Computed values

- an adlayer of C2H5 on Cu(111), 0.9 nm² cell: optB88-vdW//rev-vdW-DF2 mean formation energy per adsorbate (7.8 per nm², against CH4(g) and H2(g)) 1.81 eV, mean formation energy per adsorbate (8.9 per nm², against CH4(g) and H2(g)) 2.09 eV, mean formation energy per adsorbate (10.0 per nm², against CH4(g) and H2(g)) 2.31 eV
- bare RuAl(110), W atom (in Cl3OW; bonded to O and 3 Cl, and to 2 Ru and Al of the surface) of reacted WOCl4 (split into Cl3OW (on Al and Ru) and Cl (on Al and Ru)), coverage 1.00 per nm²: RPBE ΔSCF on r²SCAN+rVV10 geometries (remark: not checked against measurements; other products may be lower; less sure for a transition metal in a compound) core-level W 4f7/2 binding-energy shift (relative to W bonded to O and 4 Cl in gaseous WOCl4, after adding the adsorbate-free surface's work function) -5.00 eV
- clean Mo(110), MoCl5 adsorbed on a full inhibitor layer of 3-hexyne (bound by hexyne → C6H9* + ½ H2; 3.3 per nm²), less one molecule per cell,, slab cell with a surface area of 1.54 nm²: rev-vdW-DF2//r²SCAN+rVV10 (remark: not checked against measurements) molecular adsorption energy (negative if bound) -4.49 eV
- the aqueous cleavage of the Sc-O bond of Sc(OH)F(H2O)-OSc(OH)2(H2O) (a cluster model of Sc2O3) by HF, 3 further explicit waters, etchant at 1 mol/L, a path on which the metal first binds the new group: r²SCAN-D4/SMD//B3LYP-D4 (remark: this method missed its lab check; includes the metal's uptake of water; the metal may hold too few waters; forms with a further bridge, which can be much lower, were left out) Gibbs energy of the reactant complex relative to the separated reactants (25 °C) -76.6 kJ/mol, Gibbs energy of the first transition state relative to the separated reactants (Sc-F forms, 25 °C) -40.0 kJ/mol, Gibbs energy of the intermediate relative to the separated reactants (with the bond whole and a new group other than water on the metal, 25 °C) -102.0 kJ/mol, Gibbs energy of the second transition state relative to the separated reactants (Sc-O breaks, 25 °C) -61.1 kJ/mol, Gibbs energy of the product complex relative to the separated reactants (25 °C) -91.5 kJ/mol
- a-InGaZnO4 model prepared by cooling at 270 K/ps, Zn atom (bonded to 3 O; to 4 O without the defect; 2.52 Å from the defect) at an O vacancy holding one H (charge -1; as H on metal; the missing O was bonded to 1 In, 1 Ga and 2 Zn; nearest metals Ga at 1.9 Å, Zn at 2.4 Å, Zn at 2.5 Å, In at 2.9 Å and Ga at 3.4 Å): r²SCAN (remark: not checked against measurements; a learned potential made the glass; it may ionize in a larger cell; metals trap two of the electrons, and in HSE06 such forms are almost never as stable as charge +1; without the cell's charged background, about 0.2 eV higher per unit of positive charge; with the core hole its sign may differ) initial-state Zn 1s binding-energy shift (relative to its element's mean in the defect-free film) 0.84 eV, initial-state Zn 1s binding-energy shift (relative to the same atom without the defect) 0.55 eV
- Pd at the S site of monolayer PdS2 in the pentagonal phase (free-standing): r²SCAN+rVV10 with spin–orbit coupling (remark: such values missed their lab check) transition level above valence band (0/-1) 1.69 eV, transition level below conduction band (0/-1) -0.28 eV, transition level relative to the vacuum level (0/-1) -4.05 eV
- D022 Al3Hf(112) with one adsorbed N atom per cell, 116 Å² surface supercell: r²SCAN (remark: not checked against measurements) fraction of reflected electrons that keep their in-plane wavevector 0.49, fraction of electrons reflected into another band 0.26
- a free-standing (201) film of 8 cation layers cut from antipolar orthorhombic (Pbca) HfO2, indexed on a 10.0 × 5.2 × 5.0 Å cell, bare: r²SCAN+rVV10 (remark: this method missed its lab check) change from the bulk in the spacing between cation layers 1 and 2 (counted from the surface, mean of both faces) -5.3 %, change from the bulk in the spacing between cation layers 2 and 3 (counted from the surface, mean of both faces) -0.5 %, change from the bulk in the spacing between cation layers 3 and 4 (counted from the surface, mean of both faces) 0.4 %, change from the bulk in the spacing between cation layers 4 and 5 (counted from the surface, mean of both faces) -1.3 %
- surface of dried amorphous SiO2, with exposed Si atoms under strain and 1.4 free OH per square nanometre, C atom (in C2H6In; bonded to 3 H and In; one of 2 alike) of reacted InMe3 (split into C2H6In (on O) and CH3 (on Si)), areal coverage of 0.69 per square nanometer: PBEsol ΔSCF on r²SCAN+rVV10 geometries (remark: its lab check passed, but had no case like this; one small patch, and a learned potential made the glass; the surface is metastable, as it has a lower form; other products may be lower) core-level C 1s binding energy (from the vacuum level of the adsorbate-free surface, calibrated to one measured line) 289.77 eV
- Σ9 (221)[1-10] symmetric tilt grain boundary in bcc Nb: PBEsol (remark: not checked against measurements) work of separation 3.84 J/m²
- bcc Mo(110) / Os2Al3-type Os2Al3(110) junction, bottom-to-top order, 13:3 surface-cell match, maximum strain 1.9%, 2° twist between close-packed rows of successive crystals: PBEsol (remark: the same calculation in r2SCAN missed its lab check; an idealized interface) work of adhesion (between the lower Mo and the upper Os2Al3) 4.60 J/m²
- monoclinic P21/c phase of ZrO2 with 12.5% of its cations replaced by Si plane by plane in adjacent cation planes normal to a of the polar phase, unstrained Zr28Si4O64 supercell: HSE06 (remark: not checked against measurements) mean optical permittivity 4.37
- monoclinic ZrO2(-111), hydroxylated (4.5 bridging OH per nm²), reaction [C4H9S]* + MoCl5 → Cl* + [C4H9S]MoCl4 at a full inhibitor layer of butanethiol (bound by BuSH + OH* → C4H9S* + H2O; 3.0 per nm²), less one molecule per cell,, cell footprint 1.33 nm², gas pressure set to 10 Pa: transition-state theory on optB88-vdW//r²SCAN+rVV10 (remark: not checked against measurements; in the adsorbed product the ligand only bridges to the surface; with estimated vibrations) Arrhenius activation energy of desorption of the gaseous product (400 °C) 1.93 eV, log10 of the rate constant of desorption of the gaseous product in s⁻¹ (400 °C) 5.1
- TiN(111), with a full layer of O in the places of the next N, and H on one O in three, C atom (bonded to 2 H, C and Al; one of 3 alike) of intact adsorbed AlEt3, coverage 1.08 per nm²: r²SCAN ΔSCF on r²SCAN+rVV10 geometries (remark: not checked against measurements; an idealized termination; the hole is probably overscreened in this small cell) core-level C 1s binding-energy shift (relative to C bonded to 2 H, C and Al in gaseous AlEt3, after adding the adsorbate-free surface's work function) -2.26 eV, final-state (screening) part of the C 1s shift (relative to C bonded to 2 H, C and Al in gaseous AlEt3, after adding the adsorbate-free surface's work function) -1.38 eV
- B2 TiOs [Pm-3m, #221]: RPBE + Boltzmann transport with electron-phonon scattering (remark: the same calculation in r2SCAN missed its lab check) phonon-limited resistivity at 295 K 4.47 μΩ cm, electron mean free path at 295 K, as ρλ over the phonon-limited resistivity 46.8 nm
- hexagonal Al1 N1 [P63mc, #186], Fe replacing Al at a screw-type threading dislocation with a c-type Burgers vector, b = [0001], line direction [0001], lowest-energy core found, one defect every 10.0 Å along the line: r²SCAN distance from Fe to its nearest atom (at the core, charge 0) 1.86 Å, Löwdin charge of Fe (at the core, charge 0) 1.25 e, Hirshfeld moment of Fe (at the core, charge 0) 2.56 μB, distance of its best site from the core's centre (charge 0) 1.4 Å, excess Voronoi volume of its best site in the clean core (charge 0) 3.8 %